{"compound": "ScAl7N8", "space_group": "Cm", "system": "Pd on Sc's site, an ordered alloy, with the pure elements as reservoirs", "method": "r²SCAN with HSE06 band edges", "remark": "not checked against measurements", "formation energy with Fermi level in mid gap [eV]": 7.18, "most stable charge with Fermi level in mid gap [e]": 0.00}
{"compound": "Ga₃AlP₄", "space_group": "P-43m", "system": "As atom occupying a P lattice site (As_P), an ordered alloy, with the pure elements as reservoirs", "method": "HSE", "remark": "not checked against measurements", "formation energy with Fermi level in mid gap [eV]": 0.23, "most stable charge with Fermi level in mid gap [e]": 0.00, "formation energy with Fermi level at valence band top (charge 0) [eV]": 0.23}
{"compound": "MgZnSe2", "space_group": "P-4m2", "system": "Co on Zn's site, an ordered alloy, with the pure elements as reservoirs", "method": "HSE", "remark": "a hybrid suits this metal reservoir poorly; not checked against measurements", "formation energy with Fermi level in mid gap [eV]": 0.22, "most stable charge with Fermi level in mid gap [e]": 0.00, "formation energy with Fermi level at valence band top (charge 0) [eV]": 0.22, "formation energy with Fermi level at valence band top (charge -1) [eV]": 3.12}
{"compound": "Al8SbAs7", "space_group": "F-43m", "system": "Na on Al's site, an ordered alloy, on the 16e site with 4 As neighbours at a mean 2.48 Å, with the pure elements as reservoirs", "method": "r²SCAN with HSE06 band edges", "remark": "not checked against measurements", "formation energy with Fermi level in mid gap [eV]": 2.26, "most stable charge with Fermi level in mid gap [e]": -1}
{"compound": "luzonite Ga₃AlAs₄", "space_group": "P-43m", "system": "Y atom occupying an Al lattice site (Y_Al), an ordered alloy, with the pure elements as reservoirs", "method": "r²SCAN with HSE06 band edges", "remark": "not checked against measurements", "formation energy with Fermi level in mid gap [eV]": -0.03, "most stable charge with Fermi level in mid gap [e]": 0.00}
{"compound": "GaP", "system": "Ce atom occupying a Ga lattice site (Ce_Ga), with the pure elements as reservoirs", "method": "r²SCAN with HSE06 band edges", "remark": "not checked against measurements", "formation energy with Fermi level in mid gap [eV]": 0.58, "most stable charge with Fermi level in mid gap [e]": 0.00}
{"compound": "hexagonal MoTe₂", "system": "Ni in an interstitial position (Niᵢ), with the pure elements as reservoirs", "method": "rev-vdW-DF2 with HSE06 band edges", "remark": "a lower state may be missing; not checked against measurements", "formation energy with Fermi level in mid gap [eV]": 0.74, "most stable charge with Fermi level in mid gap [e]": 0.00}
{"compound": "B-Nb₂O₅", "system": "Ag in an interstitial position (Agᵢ), with the pure elements as reservoirs", "method": "rev-vdW-DF2 with HSE06 band edges", "remark": "a lower state may be missing; not checked against measurements", "formation energy with Fermi level in mid gap [eV]": 1.16, "most stable charge with Fermi level in mid gap [e]": 1}